DFT results

[PBE+D3] MgCdInGa3O8 [R3m]: cell volume per atom = 11.9 Å³/atom